First-principles data

Fd-3m diamond doped to a level of 5.5×10²¹/cm³ by replacing 3.12% of its C with Ga (periodically repeated neutral impurity with -43m point symmetry, at the pure host's r2SCAN lattice constants) was studied in r2SCAN meta-GGA (remark: not checked against measurements), where its mean nearest-neighbor distance of Ga equals 1.786 Å, its displacement of Ga from the lattice site equals 0.00 Å and its mean nearest-neighbor distance of the replaced atom in the undoped host equals 1.541 Å.